Computed values

compound; case; functional; remark; energy of the transition state relative to the neutral passivated site alone and a hole at the valence edge of 4H-SiC [eV]; energy of the final state relative to the neutral passivated site alone and a hole at the valence edge of 4H-SiC [eV]
a Si dangling bond (backed by three C) near the interface of SiO2 on the polar faces of 4H-SiC; 0.8 Å into the 4H-SiC from interface 1, the Si face, (0001), of 4H-SiC against SiO2, total charge +1, reaction: Si-F → bare Si + F in a nearby bond; hybrid DFT (HSE06); "one path at one site in one model; the bonds that change differ from those named; an end point may not be fully relaxed; not checked against measurements"; 1.64; -0.31